Simulation summary

Formula, System, Method, Remark, Result
neutral Na atom interacting with a neutral Nb atom in vacuum, "ΔE = E_pair − ΣE_atom, lowest electronic state identified", scalar-relativistic MP2, "not checked against measurements; less sure, as one determinant describes the pair poorly", interaction energy (1.6 Å apart) 7.850 eV; interaction energy (1.8 Å apart) 3.897 eV; interaction energy (2 Å apart) 1.993 eV; interaction energy (2.2 Å apart) 0.746 eV; interaction energy (2.4 Å apart) 0.032 eV; interaction energy (2.6 Å apart) -0.342 eV
an isolated pair of neutral Nb and Ta atoms, "lowest electronic state found, relative to the separate atoms", scalar-relativistic MP2, not checked against measurements, interaction energy (0.4 Å apart) 6889.9 eV; interaction energy (0.45 Å apart) 4831.3 eV; interaction energy (0.5 Å apart) 3400.3 eV; interaction energy (0.6 Å apart) 1777.5 eV; interaction energy (0.7 Å apart) 1005.9 eV; interaction energy (0.8 Å apart) 590.8 eV
neutral K atom interacting with a neutral Ta atom in vacuum, "ΔE = E_pair − ΣE_atom, lowest electronic state identified", scalar-relativistic PBE0, not checked against measurements, interaction energy (0.7 Å apart) 596.4 eV; interaction energy (0.8 Å apart) 361.7 eV; interaction energy (0.9 Å apart) 224.5 eV
an isolated pair of neutral Ni and Ga atoms, "lowest electronic state found, relative to the separate atoms", scalar-relativistic CCSD(T), not checked against measurements, interaction energy (0.7 Å apart) 434.6 eV; interaction energy (0.8 Å apart) 259.4 eV; interaction energy (0.9 Å apart) 155.8 eV; interaction energy (1 Å apart) 94.87 eV; interaction energy (1.1 Å apart) 57.30 eV; interaction energy (1.2 Å apart) 34.43 eV